At the LDA level, the (10-10) Y2ScGa6 surface (P6/mmm, hexagonal) (slab thickness = 19.0 Å) (remark: doubtful: it includes the strain energy of another functional's geometry) shows a surface energy of 1.38 J/m2.

According to r²SCAN, Hf2N2Se (Immm, orthorhombic) has a lattice constant a of 3.573 Å, a lattice constant b of 4.117 Å, a lattice constant c of 11.88 Å, a density of 8.816 g/cm³, a mean distance to the nearest neighbour of 2.255 Å and a shortest distance between two atoms of 2.128 Å.

At the r²SCAN+rVV10 level, NaFeO6I (P312) shows a hole mass (harmonic mean over directions) of 2.421 m_e and a largest spin moment on one atom of 1.726 μB.

According to r²SCAN, the (010) ordered Cd0.4Zn0.6Se0.4Te0.6 surface (Cm, monoclinic) (slab thickness = 4.3 Å) has a surface energy of 0.27 J/m2.

At the r²SCAN+D4 level, the (100) surface of RbK4F5 (C2/m) (11.0 Å film) shows a computed smallest direct gap of 4.953 eV.

At the PET-OMat-S (machine-learned potential) level, Hf2TiPd2Ni2As4 (Pm, monoclinic) shows a bulk modulus of 129 GPa.

According to r²SCAN+rVV10, TiMo4 (R-3m, rhombohedral) has a formation energy of -0.14 eV/atom.

According to MACE-MPA-0 (machine-learned potential), Ti2CoNiPt4Al4 (Cm, monoclinic) has a bulk modulus of 175 GPa.

At the TM level, the (10-10) surface of Mg3Ir2PtIn3 (P-62m) (19.7 Å film) (remark: doubtful: it includes the strain energy of another functional's geometry) shows a surface energy of 1.48 J/m2.

At the r²SCAN level, MnGaGe (P4/nmm) shows a net magnetic moment of 1.02 μB/atom. When it is measured, the saturation moment per atom is 0.553 μB (Cu2Sb type).

At the PET-OMat-S (machine-learned potential) level, Cu7GaAl4 (P-1, triclinic) shows a formation energy of -0.17 eV/atom.

According to PBEsol, Mg3Sc3Pd2Au (P-62m, hexagonal) has a bulk modulus of 86 GPa.